Computed values

the rhombohedral SnSb2Te4(0001)/CsCl-type TlCl(110) interface was studied in r2SCAN+rVV10 with HSE06 band edges, where its hole barrier from SnSb2Te4 into TlCl equals 1.09 eV and its electron barrier from TlCl into SnSb2Te4 equals -0.96 eV.
cubic RuAl(110) covered by orthorhombic LaYO3(100) was studied in r2SCAN+rVV10 (remark: an idealized interface; this method failed its lab check), where its relaxed-ion A/C of the interface equals 0.2 m²/F and its ΔEOT in the static (relaxed-ion) limit equals 0.1 Å.
Within HSE06 with spin–orbit coupling, the junction between AlSb0.875As0.125 and Mg0.4375Zn0.5625Te, coherently strained to (110)-oriented Mg0.4375Zn0.5625Te (remark: this method failed a lab check: barrier for electrons) is found to have an electron barrier from AlSb0.875As0.125 into Mg0.4375Zn0.5625Te of 0.142 eV.
Within r2SCAN+rVV10, cubic BaO(100) covered by tetragonal Ni2B(101) is found to have a smallest cross-interface atomic separation of 1.95 Å and an interface dipole of 3.04 eV.
Within r2SCAN+rVV10, the tetragonal CuAlSe2(101)/tetragonal CuInSe2(101) interface, lattice match 2 (remark: this method missed its lab check) is found to have a hole barrier from CuAlSe2 into CuInSe2 of -0.34 eV and an electron barrier from CuInSe2 into CuAlSe2 of 1.16 eV.
Within r2SCAN meta-GGA, Ni2Si on diamond(001) is found to have an interfacial energy per unit area (γ_int) of 4.21 J/m².
rhombohedral InSe(0001) covered by cubic ZrO2(111) was studied in r2SCAN+rVV10, where its W_sep equals 0.26 J/m², its smallest cross-interface atomic separation equals 3.23 Å and its interface dipole equals 0.01 eV.
Within r2SCAN+rVV10 with HSE06 band edges, the cubic InP(110)/tetragonal AgGaSe2(101) interface is found to have a hole barrier from InP into AgGaSe2 of 0.02 eV and an electron barrier from AgGaSe2 into InP of 0.01 eV.